Computed values

| compound | space group | case | method | remark | surface formation energy [J m⁻²] |
|---|---|---|---|---|---|
| (001) NiGeSb surface | Pbca | no spin | r2SCAN+rVV10 | - | 1.1 |
| (11-22) SrPdTeO6 surface | P312 | - | r2SCAN meta-GGA | - | 1.2 |
| Sc2GaAs | Cmcm | (111) surface | r2SCAN+rVV10 | - | 1.2 |
| (13-1) YSc7In8Se16 surface | C2/m | - | r2SCAN meta-GGA | - | 0.4 |
| Sm2FeIr3 | R-3m | (20-25) surface | r2SCAN meta-GGA | - | 1.9 |
| (20-21) CuAuAl2O4 surface | P-6m2 | - | r2SCAN meta-GGA | may be polar | 1.3 |
| TiSb2 | I4/mcm | (312) surface | r2SCAN+rVV10 | - | 1.1 |
| (061) La2Ni2Ag surface | Cmmm | no spin | r2SCAN+rVV10 | - | 1.1 |
| (101) CuBe2GaTe4 surface | I-42m | - | r2SCAN meta-GGA | - | 0.5 |
| (110) ZrTaN2 surface | P4/mmm | - | r2SCAN+rVV10 | - | 1.7 |
| (10-11) MgAl10O16 surface | R3m | - | r2SCAN+rVV10 | may be polar | 1.9 |
| HfZnAl | Imma | (101) surface | r2SCAN meta-GGA | - | 1.9 |
| (10-11) Ni15CuSi24 surface | P3m1 | no spin | r2SCAN meta-GGA | - | 1.8 |
| (001) Sr3Ga4O9 surface | P-1 | - | r2SCAN meta-GGA | - | 0.9 |
| (130) Zr3RhS surface | Cmcm | - | r2SCAN meta-GGA | - | 1.4 |
| (111) Rh3Pt surface | I4/mmm | - | r2SCAN meta-GGA | - | 2.4 |
| (010) Zn2SiO5 surface | Imm2 | - | r2SCAN meta-GGA | - | 1.0 |
| (111) Ta3Pd surface | Pm-3n | - | r2SCAN meta-GGA | - | 2.6 |
| CuGeAsSe | R3m | (0001) surface | r2SCAN meta-GGA | - | 0.4 |
| (101) La2CuSnO6 surface | P21/m | - | r2SCAN meta-GGA | - | 1.2 |
| (120) Ta5As4 surface | I4/m | - | r2SCAN meta-GGA | - | 1.4 |
| Mn3Al2B2 | Cmmm | (170) surface | r2SCAN meta-GGA | - | 2.2 |
| (310) spinel Lu2CdS4 surface | - | - | r2SCAN meta-GGA | - | 0.8 |
| (10-13) hexagonal RhB surface | - | - | r2SCAN meta-GGA | - | 2.1 |